- Ge4SSe3 (space group Pm, no. 6), uniaxial strain ε = +1% along [010]: rev-vdW-DF2 mean electron effective mass 0.24 electron masses
- PdZrGe2 (space group P4/nmm, no. 129), in the ZrCoGe2 lattice: DFT (r2SCAN) density of states within about 0.2 eV of the Fermi level 0.464 states/eV per atom
- Ni4PdCoFe2 (space group P4/mmm, no. 123): DFT (LDA) density of states within about 0.2 eV of the Fermi level 0.824 states/eV per atom, spin polarisation near the Fermi level -57.29 %, shear modulus (Hill average) 110.8 GPa, Young's modulus (Hill average) 288.7 GPa, elastic constant C11 330.5 GPa, elastic constant C12 200.9 GPa
- Ga3MoZr4 (space group I4/mcm, no. 140), P = 8 GPa: DFT (r2SCAN) volume 17.7 Å³ per atom
- NbSnPtS6 (space group P3m1), at 2 GPa: r2SCAN+rVV10 density of states within about 0.2 eV of the Fermi level 0.255 states/eV per atom
- Cu2U (space group Cmcm, no. 63): PBEsol+SOC net magnetic moment 0.72 μB per atom
- Sc2Sr3O6 (space group I4/mmm, no. 139), +6.75% [100]/[001] shear strain: DFT-PBEsol hole mass (harmonic mean over directions) 1.261 m_e, energy relative to the unstrained cell 10.04 meV/atom, shear stress 3.215 GPa
- Zr4TaC4 (space group I4/m): DFT (LDA) (remark: doubtful: it includes the strain energy of another functional's geometry) formation energy -0.84 eV per atom
- NiHf2Si2 (space group C2/m, no. 12): DFT (r2SCAN) bulk modulus 175 GPa
- Nb8Mn (space group I4/mmm): hybrid DFT (HSE06) volume 17.0 Å³ per atom
- VTlBr6 (space group F-43m, no. 216): GW (G0W0 from r2SCAN) theoretical band gap 1.71 eV
- ZnRuLa (space group P-62m, no. 189): SevenNet-0 (machine-learned potential) formation energy -0.33 eV per atom
- OsMn2Si (space group F-43m, no. 216): WC formation energy -0.32 eV per atom
- TaNb2W4Cu (space group R-3m): BLYP (remark: doubtful: it includes the strain energy of another functional's geometry) formation energy 0.13 eV per atom
- Zn4Cd2S5Te (space group P3, no. 143), biaxially strained by -4.5% in the (0001) plane, cell otherwise fixed: DFT (r2SCAN) mean electron effective mass 0.18 electron masses
- HgCsN3O6 (space group R3, no. 146), (0001) biaxial strain, ε = -4.5%: hybrid DFT (HSE06) strain normal to the (0001) plane 5.076 %
- CdSc2SnO6 (space group R3), +1% uniaxial strain along [0001]: DFT (r2SCAN) theoretical band gap 3.26 eV
- Ga4Co2Sc (space group R-3m, no. 166), in the ScIr2Ga4 lattice: r2SCAN+rVV10 theoretical band gap 0.00 eV
- Sn3MoS8 (space group P3m1, no. 156): r2SCAN+rVV10 volume 21.9 Å³ per atom
- Ni4PdCo2Pt (space group Pmmm, no. 47): MS-PBEl (remark: doubtful: the cells may be in different spin or electronic states, so their differences needn't come from the stated change) net magnetic moment 0.96 μB per atom
- TiHf2O5 (space group Cmc21, no. 36), P = 8 GPa: hybrid DFT (HSE06) largest spin moment on one atom 1.350 μB
- rosiaite-type PbSb2O6, P = 7.5 GPa: WC hole mass (harmonic mean over directions) 0.695 m_e
- Ta2NiO6 (space group P42/mnm, no. 136): DFT (LDA) theoretical band gap 0.40 eV
- Al3IrTa2 (space group P63/mmc, no. 194), P = 8 GPa: r2SCAN-L volume 14.7 Å³ per atom